Relaxed structures from a DFT study of SiH2Cl adsorbed on Co/Si-terminated CoSi(100) precovered with 1.3 iPr-amd per nm²

They can include metastable forms and reference structures, such as a clean host or a free molecule. Learned potentials proposed many of the starting structures, and made any amorphous part.

A slab (C16ClCo64H36N4Si65), relaxed in rev-vdW-DF2 with the first 64 atoms held:
186
Lattice="12.4992 0 0 0 12.4992 0 0 0 25" pbc="T T F"
Co 0 2.219 6
Co 6.25 2.219 6
Co 3.125 5.344 6
Co 9.374 5.344 6
Co 0 8.469 6
Co 6.25 8.469 6
Co 3.125 11.594 6
Co 9.374 11.594 6
Si 0.983 0 6.055
Si 7.232 0 6.055
Si 4.107 3.125 6.055
Si 10.357 3.125 6.055
Si 0.983 6.25 6.055
Si 7.232 6.25 6.055
Si 4.107 9.374 6.055
Si 10.357 9.374 6.055
Si 4.687 0.58 6.874
Si 10.937 0.58 6.874
Co 2.468 1.562 6.929
Co 8.718 1.562 6.929
Si 1.562 3.704 6.874
Si 7.812 3.704 6.874
Co 5.593 4.687 6.929
Co 11.842 4.687 6.929
Si 4.687 6.829 6.874
Si 10.937 6.829 6.874
Co 2.468 7.812 6.929
Co 8.718 7.812 6.929
Si 1.562 9.954 6.874
Si 7.812 9.954 6.874
Co 5.593 10.937 6.929
Co 11.842 10.937 6.929
Co 4.687 2.468 8.21
Co 10.937 2.468 8.21
Co 1.562 5.593 8.21
Co 7.812 5.593 8.21
Co 4.687 8.718 8.21
Co 10.937 8.718 8.21
Co 1.562 11.842 8.21
Co 7.812 11.842 8.21
Si 0.58 1.562 8.264
Si 6.829 1.562 8.264
Si 3.704 4.687 8.264
Si 9.954 4.687 8.264
Si 0.58 7.812 8.264
Si 6.829 7.812 8.264
Si 3.704 10.937 8.264
Si 9.954 10.937 8.264
Co 5.344 0 9.139
Co 11.594 0 9.139
Si 3.125 0.983 9.084
Si 9.374 0.983 9.084
Co 2.219 3.125 9.139
Co 8.469 3.125 9.139
Si 0 4.107 9.084
Si 6.25 4.107 9.084
Co 5.344 6.25 9.139
Co 11.594 6.25 9.139
Si 3.125 7.232 9.084
Si 9.374 7.232 9.084
Co 2.219 9.374 9.139
Co 8.469 9.374 9.139
Si 0 10.357 9.084
Si 6.25 10.357 9.084
Co 0.008 2.221 10.42
Co 6.26 2.206 10.432
Co 9.385 5.343 10.428
Co 3.143 5.355 10.425
Co 0.012 8.468 10.422
Co 6.251 8.46 10.444
Co 3.131 11.581 10.407
Co 9.391 11.598 10.427
Si 0.976 0.005 10.464
Si 7.245 0.001 10.497
Si 4.109 3.124 10.487
Si 10.35 3.121 10.491
Si 7.241 6.242 10.503
Si 0.982 6.256 10.487
Si 4.114 9.356 10.498
Si 10.362 9.366 10.493
Si 4.703 0.575 11.312
Si 10.954 0.56 11.33
Co 2.479 1.53 11.282
Si 1.57 3.684 11.287
Si 7.812 3.704 11.294
Co 5.603 4.669 11.295
Co 11.835 4.683 11.337
Si 4.697 6.834 11.316
Si 10.959 6.803 11.334
Co 8.758 7.763 11.333
Si 1.565 9.929 11.296
Si 7.846 9.961 11.268
Co 5.622 10.917 11.313
Co 11.842 10.935 11.334
Co 8.736 1.521 11.354
Co 2.487 7.802 11.35
Co 4.711 2.488 12.617
Co 10.95 2.458 12.591
Co 1.59 5.575 12.583
Co 7.877 5.628 12.645
Co 10.976 8.708 12.602
Co 1.575 11.848 12.561
Co 7.897 11.893 12.641
Co 4.773 8.783 12.74
Si 3.667 10.976 12.651
Si 0.583 1.515 12.816
Si 6.806 1.5 12.818
Si 0.593 7.752 12.839
Si 6.882 7.766 12.791
Si 3.735 4.644 12.864
Si 9.978 4.666 12.872
Si 10.004 10.938 12.873
Co 8.495 9.333 13.322
Si 3.166 0.949 13.432
Co 2.192 3.05 13.393
Co 8.42 3.072 13.36
Si 0.073 3.984 13.433
Si 6.317 4.085 13.433
Co 5.318 6.215 13.42
Si 3.177 7.088 13.448
Si 0.079 10.241 13.431
Si 6.433 10.292 13.391
Co 2.255 9.317 13.511
Co 5.278 12.374 13.48
Si 9.556 0.934 13.634
Co 11.628 6.109 13.569
Si 9.543 7.178 13.637
Co 11.651 12.363 13.569
Si 4.05 9.255 14.841
H 7.968 2.329 15.11
H 2.348 9.565 15.072
H 7.744 8.268 15.183
H 1.057 5.786 15.34
H 1.08 11.943 15.335
N 11.662 0.131 15.488
N 9.551 1.077 15.463
N 11.599 6.333 15.497
N 9.453 7.202 15.47
Cl 4.714 11.27 15.713
C 8.488 1.942 16.034
H 7.002 6.146 16.061
C 8.284 7.891 16.081
H 4.34 8.48 16.087
H 7.075 0.305 16.154
C 10.649 0.666 16.152
H 9.812 3.662 16.236
H 12.336 3.835 16.218
C 0.369 5.943 16.183
C 10.556 6.808 16.163
C 0.409 12.173 16.175
H 12.229 10.113 16.269
H 1.201 1.684 16.38
H 9.397 9.741 16.381
H 0.991 8.001 16.482
H 8.135 3.938 16.746
C 7.393 1.164 16.761
C 8.957 3.207 16.76
C 7.298 6.942 16.762
H 6.517 1.814 16.92
C 0.281 4.588 16.89
C 8.6 9.164 16.879
H 7.697 9.796 16.898
C 0.226 10.85 16.923
C 1.16 0.752 16.965
C 1.038 7.042 17.017
H 6.392 7.499 17.047
H 2.197 0.409 17.112
H 1.296 4.246 17.147
H 2.103 6.785 17.136
H 1.214 10.447 17.196
C 10.675 0.859 17.649
H 7.716 0.792 17.746
H 7.7 6.469 17.671
C 10.562 6.956 17.664
H 9.227 3.033 17.811
H 12.188 4.605 17.818
H 12.131 10.934 17.845
H 11.12 1.831 17.907
H 8.893 8.973 17.92
H 0.74 0.974 17.955
H 0.616 7.173 18.023
H 10.941 7.948 17.951
H 11.266 0.083 18.137
H 9.664 0.826 18.063
H 11.197 6.204 18.134
H 9.554 6.85 18.073

A slab (C16ClCo64H36N4Si65), relaxed in rev-vdW-DF2 with the first 64 atoms held:
186
Lattice="12.4992 0 0 0 12.4992 0 0 0 25" pbc="T T F"
Co 0 2.219 6
Co 6.25 2.219 6
Co 3.125 5.344 6
Co 9.374 5.344 6
Co 0 8.469 6
Co 6.25 8.469 6
Co 3.125 11.594 6
Co 9.374 11.594 6
Si 0.983 0 6.055
Si 7.232 0 6.055
Si 4.107 3.125 6.055
Si 10.357 3.125 6.055
Si 0.983 6.25 6.055
Si 7.232 6.25 6.055
Si 4.107 9.374 6.055
Si 10.357 9.374 6.055
Si 4.687 0.58 6.874
Si 10.937 0.58 6.874
Co 2.468 1.562 6.929
Co 8.718 1.562 6.929
Si 1.562 3.704 6.874
Si 7.812 3.704 6.874
Co 5.593 4.687 6.929
Co 11.842 4.687 6.929
Si 4.687 6.829 6.874
Si 10.937 6.829 6.874
Co 2.468 7.812 6.929
Co 8.718 7.812 6.929
Si 1.562 9.954 6.874
Si 7.812 9.954 6.874
Co 5.593 10.937 6.929
Co 11.842 10.937 6.929
Co 4.687 2.468 8.21
Co 10.937 2.468 8.21
Co 1.562 5.593 8.21
Co 7.812 5.593 8.21
Co 4.687 8.718 8.21
Co 10.937 8.718 8.21
Co 1.562 11.842 8.21
Co 7.812 11.842 8.21
Si 0.58 1.562 8.264
Si 6.829 1.562 8.264
Si 3.704 4.687 8.264
Si 9.954 4.687 8.264
Si 0.58 7.812 8.264
Si 6.829 7.812 8.264
Si 3.704 10.937 8.264
Si 9.954 10.937 8.264
Co 5.344 0 9.139
Co 11.594 0 9.139
Si 3.125 0.983 9.084
Si 9.374 0.983 9.084
Co 2.219 3.125 9.139
Co 8.469 3.125 9.139
Si 0 4.107 9.084
Si 6.25 4.107 9.084
Co 5.344 6.25 9.139
Co 11.594 6.25 9.139
Si 3.125 7.232 9.084
Si 9.374 7.232 9.084
Co 2.219 9.374 9.139
Co 8.469 9.374 9.139
Si 0 10.357 9.084
Si 6.25 10.357 9.084
Co 0.005 2.222 10.423
Co 6.263 2.207 10.433
Co 9.387 5.342 10.425
Co 3.141 5.354 10.425
Co 0.012 8.469 10.424
Co 6.251 8.46 10.444
Co 3.132 11.582 10.407
Co 9.393 11.599 10.423
Si 0.975 0.005 10.463
Si 7.244 0.004 10.493
Si 4.109 3.122 10.486
Si 10.35 3.119 10.499
Si 7.24 6.241 10.498
Si 0.982 6.256 10.489
Si 4.113 9.355 10.498
Si 10.363 9.366 10.495
Si 4.71 0.572 11.313
Si 10.948 0.562 11.333
Co 2.479 1.532 11.28
Si 1.567 3.687 11.289
Si 7.819 3.696 11.299
Co 5.603 4.664 11.295
Co 11.834 4.684 11.341
Si 4.698 6.831 11.315
Si 10.956 6.805 11.335
Co 8.757 7.762 11.326
Si 1.564 9.929 11.299
Si 7.847 9.956 11.265
Co 5.622 10.914 11.315
Co 11.843 10.937 11.335
Co 8.733 1.523 11.351
Co 2.487 7.802 11.352
Co 4.715 2.484 12.615
Co 10.943 2.454 12.609
Co 1.588 5.577 12.588
Co 7.871 5.619 12.627
Co 10.974 8.708 12.606
Si 3.668 10.974 12.649
Co 1.576 11.85 12.56
Co 7.89 11.883 12.62
Co 4.776 8.777 12.736
Si 0.58 1.522 12.801
Si 6.821 1.505 12.842
Si 0.592 7.758 12.837
Si 6.891 7.77 12.798
Si 3.735 4.642 12.863
Si 9.979 4.67 12.871
Si 10.004 10.947 12.864
Co 8.507 9.336 13.32
Si 3.172 0.947 13.422
Co 2.192 3.049 13.393
Co 8.439 3.078 13.38
Si 0.068 3.994 13.445
Si 6.325 4.074 13.43
Co 5.323 6.209 13.413
Si 0.077 10.251 13.441
Si 6.441 10.28 13.395
Si 3.181 7.088 13.451
Co 2.257 9.322 13.515
Co 5.283 12.368 13.48
Co 11.613 6.126 13.571
Si 9.505 7.174 13.628
Co 11.646 12.38 13.561
Si 9.514 0.917 13.651
Si 4.059 9.257 14.837
H 2.361 9.582 15.074
H 7.402 7.607 15.219
H 7.411 1.049 15.33
H 1.031 5.879 15.343
H 1.094 12.038 15.293
N 11.655 0.156 15.472
N 9.423 0.782 15.486
N 11.561 6.392 15.491
N 9.357 7.103 15.457
H 8.449 3.283 15.591
Cl 4.724 11.286 15.694
H 1.207 1.882 15.963
C 8.152 1.19 16.136
C 8.066 7.474 16.091
H 4.364 8.488 16.085
H 8.57 9.584 16.144
C 0.461 12.352 16.136
C 10.583 0.532 16.155
H 7.361 5.441 16.25
C 0.346 6.066 16.183
C 10.498 6.828 16.15
H 12.306 3.967 16.319
H 0.921 8.15 16.396
C 8.128 2.682 16.471
H 12.344 10.322 16.584
C 1.196 1.071 16.708
H 7.104 2.997 16.729
C 8.061 8.841 16.784
H 2.242 0.785 16.903
C 0.27 4.743 16.95
C 7.413 6.338 16.882
H 7.02 9.175 16.916
C 1.004 7.211 16.962
H 7.806 11.737 17.038
H 6.382 6.63 17.139
H 2.078 6.986 17.065
C 0.405 11.139 17.069
H 1.287 4.406 17.203
C 7.641 0.299 17.274
H 8.796 2.956 17.303
H 1.43 10.779 17.251
H 6.555 0.449 17.363
H 0.781 1.472 17.644
C 10.538 7.112 17.631
C 10.6 0.667 17.658
H 7.927 6.075 17.817
H 10.871 8.15 17.795
H 8.542 8.845 17.772
H 12.193 4.806 17.885
H 11.612 0.795 18.036
H 10.006 1.528 17.983
H 0.602 7.368 17.972
H 12.441 11.344 18.043
H 9.555 7.003 18.091
H 10.173 12.267 18.125
H 11.231 6.45 18.152
H 8.085 0.523 18.252

A slab (C16ClCo64H36N4Si65), relaxed in rev-vdW-DF2 with the first 64 atoms held:
186
Lattice="12.4992 0 0 0 12.4992 0 0 0 25" pbc="T T F"
Co 0 2.219 6
Co 6.25 2.219 6
Co 3.125 5.344 6
Co 9.374 5.344 6
Co 0 8.469 6
Co 6.25 8.469 6
Co 3.125 11.594 6
Co 9.374 11.594 6
Si 0.983 0 6.055
Si 7.232 0 6.055
Si 4.107 3.125 6.055
Si 10.357 3.125 6.055
Si 0.983 6.25 6.055
Si 7.232 6.25 6.055
Si 4.107 9.374 6.055
Si 10.357 9.374 6.055
Si 4.687 0.58 6.874
Si 10.937 0.58 6.874
Co 2.468 1.562 6.929
Co 8.718 1.562 6.929
Si 1.562 3.704 6.874
Si 7.812 3.704 6.874
Co 5.593 4.687 6.929
Co 11.842 4.687 6.929
Si 4.687 6.829 6.874
Si 10.937 6.829 6.874
Co 2.468 7.812 6.929
Co 8.718 7.812 6.929
Si 1.562 9.954 6.874
Si 7.812 9.954 6.874
Co 5.593 10.937 6.929
Co 11.842 10.937 6.929
Co 4.687 2.468 8.21
Co 10.937 2.468 8.21
Co 1.562 5.593 8.21
Co 7.812 5.593 8.21
Co 4.687 8.718 8.21
Co 10.937 8.718 8.21
Co 1.562 11.842 8.21
Co 7.812 11.842 8.21
Si 0.58 1.562 8.264
Si 6.829 1.562 8.264
Si 3.704 4.687 8.264
Si 9.954 4.687 8.264
Si 0.58 7.812 8.264
Si 6.829 7.812 8.264
Si 3.704 10.937 8.264
Si 9.954 10.937 8.264
Co 5.344 0 9.139
Co 11.594 0 9.139
Si 3.125 0.983 9.084
Si 9.374 0.983 9.084
Co 2.219 3.125 9.139
Co 8.469 3.125 9.139
Si 0 4.107 9.084
Si 6.25 4.107 9.084
Co 5.344 6.25 9.139
Co 11.594 6.25 9.139
Si 3.125 7.232 9.084
Si 9.374 7.232 9.084
Co 2.219 9.374 9.139
Co 8.469 9.374 9.139
Si 0 10.357 9.084
Si 6.25 10.357 9.084
Co 0.006 2.222 10.422
Co 6.262 2.207 10.433
Co 9.387 5.343 10.425
Co 3.142 5.354 10.426
Co 0.012 8.469 10.424
Co 6.251 8.46 10.444
Co 3.132 11.582 10.407
Co 9.392 11.598 10.423
Si 0.975 0.005 10.463
Si 7.243 0.003 10.494
Si 4.11 3.123 10.487
Si 10.35 3.12 10.496
Si 7.24 6.242 10.5
Si 0.982 6.256 10.488
Si 4.113 9.356 10.498
Si 10.362 9.367 10.496
Si 4.708 0.572 11.313
Si 10.948 0.561 11.331
Co 2.479 1.532 11.28
Co 8.734 1.522 11.347
Si 1.568 3.687 11.289
Si 7.816 3.699 11.292
Co 5.605 4.663 11.297
Co 11.835 4.686 11.339
Si 4.699 6.83 11.316
Si 10.957 6.807 11.334
Co 8.758 7.763 11.326
Si 1.563 9.93 11.299
Si 7.846 9.957 11.266
Co 5.623 10.914 11.316
Co 11.842 10.937 11.335
Co 2.487 7.802 11.351
Co 4.715 2.483 12.616
Co 10.945 2.456 12.601
Co 1.59 5.578 12.587
Co 7.874 5.623 12.63
Co 10.974 8.71 12.607
Si 3.667 10.975 12.65
Co 1.574 11.85 12.561
Co 7.89 11.887 12.627
Co 4.775 8.778 12.737
Si 0.58 1.522 12.803
Si 6.821 1.507 12.84
Si 0.592 7.76 12.836
Si 6.89 7.77 12.798
Si 3.736 4.641 12.864
Si 9.983 4.676 12.868
Si 10.003 10.947 12.868
Co 8.506 9.337 13.32
Si 3.169 0.949 13.425
Co 2.192 3.05 13.394
Co 8.443 3.086 13.36
Si 0.069 3.993 13.442
Si 6.333 4.07 13.436
Co 5.324 6.207 13.414
Si 3.182 7.088 13.45
Si 0.076 10.253 13.442
Si 6.441 10.281 13.399
Co 2.256 9.32 13.513
Co 5.281 12.369 13.48
Si 9.511 0.927 13.641
Co 11.617 6.126 13.57
Si 9.511 7.177 13.633
Co 11.64 12.379 13.562
Si 4.054 9.259 14.839
H 2.356 9.574 15.073
H 7.448 7.728 15.221
H 7.453 1.26 15.317
H 1.045 5.906 15.333
H 1.099 12.078 15.286
N 11.662 0.205 15.463
N 9.451 0.901 15.477
N 11.567 6.379 15.491
N 9.365 7.099 15.463
Cl 4.706 11.287 15.696
H 8.551 3.404 15.907
C 10.626 0.687 16.135
C 8.181 1.275 16.148
H 1.211 1.9 16.131
C 8.088 7.517 16.097
H 4.361 8.49 16.086
C 0.457 12.363 16.131
H 7.253 5.526 16.166
C 0.358 6.063 16.177
C 10.5 6.799 16.155
H 12.36 3.954 16.272
H 8.744 9.582 16.277
H 0.905 8.151 16.421
H 12.335 10.307 16.419
H 7.647 11.736 16.628
C 8.151 2.714 16.674
C 1.212 1.021 16.794
C 7.358 6.393 16.833
H 2.262 0.711 16.925
H 7.109 3.009 16.872
C 0.313 4.725 16.918
C 8.147 8.852 16.85
H 7.125 9.255 16.941
C 0.992 7.207 16.977
C 0.339 11.103 16.992
C 7.651 0.218 17.12
H 6.346 6.739 17.098
H 2.067 6.993 17.091
H 1.339 4.402 17.156
H 1.346 10.745 17.257
H 6.61 0.466 17.379
C 10.748 1.112 17.577
H 11.141 2.141 17.61
H 8.729 2.864 17.598
C 10.523 7.02 17.648
H 0.828 1.32 17.778
H 7.849 6.06 17.759
H 12.243 4.757 17.859
H 10.823 8.058 17.864
H 8.565 8.776 17.863
H 12.276 11.252 17.926
H 0.575 7.347 17.983
H 8.213 0.132 18.061
H 11.434 0.473 18.136
H 9.787 1.11 18.09
H 11.23 6.354 18.143
H 9.539 6.859 18.091

A slab (C16ClCo64H36N4Si65), relaxed in rev-vdW-DF2 with the first 64 atoms held:
186
Lattice="12.4992 0 0 0 12.4992 0 0 0 25" pbc="T T F"
Co 0 2.219 6
Co 6.25 2.219 6
Co 3.125 5.344 6
Co 9.374 5.344 6
Co 0 8.469 6
Co 6.25 8.469 6
Co 3.125 11.594 6
Co 9.374 11.594 6
Si 0.983 0 6.055
Si 7.232 0 6.055
Si 4.107 3.125 6.055
Si 10.357 3.125 6.055
Si 0.983 6.25 6.055
Si 7.232 6.25 6.055
Si 4.107 9.374 6.055
Si 10.357 9.374 6.055
Si 4.687 0.58 6.874
Si 10.937 0.58 6.874
Co 2.468 1.562 6.929
Co 8.718 1.562 6.929
Si 1.562 3.704 6.874
Si 7.812 3.704 6.874
Co 5.593 4.687 6.929
Co 11.842 4.687 6.929
Si 4.687 6.829 6.874
Si 10.937 6.829 6.874
Co 2.468 7.812 6.929
Co 8.718 7.812 6.929
Si 1.562 9.954 6.874
Si 7.812 9.954 6.874
Co 5.593 10.937 6.929
Co 11.842 10.937 6.929
Co 4.687 2.468 8.21
Co 10.937 2.468 8.21
Co 1.562 5.593 8.21
Co 7.812 5.593 8.21
Co 4.687 8.718 8.21
Co 10.937 8.718 8.21
Co 1.562 11.842 8.21
Co 7.812 11.842 8.21
Si 0.58 1.562 8.264
Si 6.829 1.562 8.264
Si 3.704 4.687 8.264
Si 9.954 4.687 8.264
Si 0.58 7.812 8.264
Si 6.829 7.812 8.264
Si 3.704 10.937 8.264
Si 9.954 10.937 8.264
Co 5.344 0 9.139
Co 11.594 0 9.139
Si 3.125 0.983 9.084
Si 9.374 0.983 9.084
Co 2.219 3.125 9.139
Co 8.469 3.125 9.139
Si 0 4.107 9.084
Si 6.25 4.107 9.084
Co 5.344 6.25 9.139
Co 11.594 6.25 9.139
Si 3.125 7.232 9.084
Si 9.374 7.232 9.084
Co 2.219 9.374 9.139
Co 8.469 9.374 9.139
Si 0 10.357 9.084
Si 6.25 10.357 9.084
Co 0.009 2.219 10.425
Co 6.266 2.216 10.424
Co 9.39 5.347 10.425
Co 3.142 5.35 10.427
Co 0.007 8.471 10.423
Co 6.25 8.457 10.441
Co 3.133 11.583 10.418
Co 9.391 11.596 10.422
Si 0.978 0.001 10.472
Si 7.241 -0.001 10.492
Si 4.109 3.127 10.486
Si 10.354 3.119 10.497
Si 7.242 6.249 10.5
Si 0.978 6.252 10.483
Si 4.11 9.362 10.507
Si 10.357 9.365 10.498
Si 4.698 0.582 11.281
Si 10.951 0.559 11.332
Co 2.485 1.524 11.297
Co 8.742 1.526 11.337
Si 1.571 3.677 11.291
Si 7.825 3.708 11.289
Co 5.609 4.666 11.294
Co 11.836 4.684 11.339
Si 4.704 6.834 11.303
Si 10.955 6.809 11.338
Co 2.476 7.803 11.325
Co 8.751 7.773 11.334
Si 1.571 9.932 11.3
Si 7.826 9.952 11.287
Co 5.616 10.903 11.311
Co 11.84 10.933 11.333
Co 4.728 2.493 12.607
Co 10.949 2.453 12.608
Co 1.584 5.569 12.581
Co 7.877 5.631 12.628
Co 10.969 8.71 12.614
Co 1.579 11.84 12.569
Co 7.884 11.883 12.611
Co 4.762 8.761 12.735
Si 3.693 10.99 12.727
Si 0.582 1.505 12.809
Si 6.855 1.552 12.805
Si 3.729 4.635 12.849
Si 0.589 7.756 12.837
Si 6.88 7.788 12.818
Si 9.991 10.94 12.849
Si 9.988 4.683 12.869
Co 2.196 3.035 13.4
Co 8.46 3.094 13.364
Si 0.07 3.99 13.443
Si 6.343 4.079 13.425
Co 5.314 6.201 13.405
Si 3.17 7.084 13.389
Co 8.481 9.346 13.354
Si 0.079 10.244 13.436
Co 5.33 12.46 13.378
Si 3.217 0.935 13.457
Co 2.261 9.285 13.506
Si 6.387 10.335 13.453
Si 9.504 0.918 13.634
Co 11.623 6.124 13.569
Si 9.503 7.182 13.642
Co 11.634 12.373 13.564
Si 4.044 9.281 14.868
H 2.296 9.466 15.067
H 7.362 1.02 15.234
H 7.373 7.457 15.289
H 1.047 12.039 15.323
H 1.064 5.904 15.353
N 11.594 0.119 15.479
N 9.363 0.742 15.46
N 11.581 6.376 15.489
N 9.369 7.062 15.465
H 8.367 3.211 15.744
H 4.425 10.505 15.657
H 1.139 1.854 16
C 8.063 1.087 16.086
C 8.077 7.353 16.134
C 10.503 0.462 16.15
H 7.337 5.333 16.229
C 0.363 6.051 16.187
C 10.515 6.796 16.153
H 8.461 9.48 16.157
C 0.394 12.327 16.16
H 12.341 3.941 16.251
Cl 4.476 7.815 16.375
H 0.916 8.13 16.499
C 8.001 2.543 16.55
H 12.299 10.282 16.573
H 7.684 11.551 16.746
C 1.082 1.058 16.759
H 6.959 2.826 16.767
C 8.032 8.718 16.832
C 0.291 4.702 16.909
C 7.541 6.158 16.928
H 2.114 0.787 17.033
C 0.99 7.168 17.026
H 6.984 8.988 17.026
C 7.508 0.078 17.096
H 2.059 6.945 17.144
C 0.35 11.097 17.072
H 6.418 0.222 17.162
H 1.309 4.368 17.165
H 1.379 10.745 17.249
H 8.606 2.749 17.447
H 6.595 6.431 17.415
C 10.563 7.069 17.638
C 10.47 0.515 17.657
H 0.598 1.474 17.654
H 8.225 5.779 17.699
H 12.203 4.734 17.838
H 10.961 8.082 17.806
H 8.575 8.762 17.786
H 9.816 1.315 18.012
H 0.566 7.279 18.032
H 7.915 0.185 18.11
H 11.462 0.678 18.076
H 9.577 7.023 18.096
H 12.384 11.279 18.05
H 10.087 12.063 18.058
H 11.21 6.361 18.158
